Simulation summary

Q: What does TASK give for InAl3N4 [P3m1] (on the lattice of GaAl3N4)?
A: The computed band gap is 2.50 eV.

Task: estimate the GW (G0W0@PBE) result for tetragonal ZnSnO<sub>2</sub> [P4mm, tetragonal].
Answer: computed band gap 2.21 eV

Q: What does DFT-PBEsol give for monoclinic CdZn<sub>2</sub>O<sub>3</sub> [Cm, monoclinic] (remark: doubtful: the gap is so narrow that the bands may be crossed or inverted)?
A: The computed band gap is 0.07 eV.

Q: What does DFT (LDA) give for monoclinic Sc<sub>4</sub>AlInN<sub>6</sub> [Pm, monoclinic]?
A: The computed band gap is 0.77 eV.